Calculated properties

[r²SCAN] Pt2Te3 (space group R-3m), Te 3d core level, reference: NiTe2, in space group 164: E_B referred to the Fermi level = 573.01 eV, XPS chemical shift = 0.39 eV, initial-state core-level shift = 0.22 eV, relaxation contribution to the binding energy shift = 0.17 eV
[r²SCAN] Ti2GaN MAX phase, Ga 2p core electrons, reference: gallium, in space group 64: E_B referred to the Fermi level = 1116.05 eV, XPS chemical shift = -0.35 eV, initial-state core-level shift = -0.40 eV, relaxation contribution to the binding energy shift = 0.06 eV
[HSE06] C1 Si3 (space group P-4m2, no. 115), C 1s core electrons (remark: The crystal has few states at the Fermi level, so the lifted electron may raise that level in the supercell, and the energy with it. In r2SCAN such crystals' lines lay up to 0.8 eV above those with the electron taken out): E_B referred to the Fermi level = 283.28 eV
[r²SCAN] Ca1 In3 Mg1 Rh1 (space group Pmma, no. 51), Rh 3d core electrons, reference: rhodium, in space group 225: E_B referred to the Fermi level = 306.49 eV, XPS chemical shift = -0.71 eV, initial-state core-level shift = -1.13 eV, relaxation contribution to the binding energy shift = 0.42 eV
[HSE06] Al1 Au5 Mg1 (space group P4/mmm, no. 123), Mg 2p3/2 core electrons: E_B referred to the Fermi level = 50.12 eV
[r2SCAN+U] cubic SrVO3 (space group Pm-3m, no. 221), Sr 3d5/2 core electrons: E_B referred to the Fermi level = 133.04 eV
[r²SCAN] antiperovskite Sc3InN (space group Pm-3m, no. 221), Sc 2p core electrons, reference: scandium, in space group 194: E_B referred to the Fermi level = 398.64 eV, XPS chemical shift = 0.34 eV, initial-state core-level shift = 0.22 eV, relaxation contribution to the binding energy shift = 0.12 eV
[r²SCAN] B4 V3 (space group Immm, no. 71), B 1s core electrons, reference: ZrB2, in space group 191: E_B referred to the Fermi level = 187.67 eV, XPS chemical shift = -0.23 eV, initial-state core-level shift = -0.16 eV, relaxation contribution to the binding energy shift = -0.07 eV
[r²SCAN] Al3 Fe2 Si1 (space group Fd-3m, no. 227), Al 2p core electrons, reference: aluminium, in space group 225: E_B referred to the Fermi level = 72.71 eV, XPS chemical shift = 0.01 eV, initial-state core-level shift = -0.31 eV, relaxation contribution to the binding energy shift = 0.31 eV
[r²SCAN] La2 Sn5 (space group Cmmm, no. 65), Sn 3d core electrons, reference: white tin, in space group 141: E_B referred to the Fermi level = 484.76 eV, XPS chemical shift = -0.14 eV, initial-state core-level shift = -0.16 eV, relaxation contribution to the binding energy shift = 0.02 eV
[r²SCAN] Au1 Bi2 Sr1 (space group Cmcm, no. 63), Sr 3d core electrons, reference: strontium, in space group 225: E_B referred to the Fermi level = 134.10 eV, XPS chemical shift = -0.10 eV, initial-state core-level shift = -0.40 eV, relaxation contribution to the binding energy shift = 0.30 eV
[r²SCAN] MnPt (platinum manganese) (space group P4/mmm, no. 123), Pt 4f core electrons, reference: platinum, in space group 225: E_B referred to the Fermi level = 72.15 eV, XPS chemical shift = 1.08 eV, initial-state core-level shift = 0.40 eV, relaxation contribution to the binding energy shift = 0.68 eV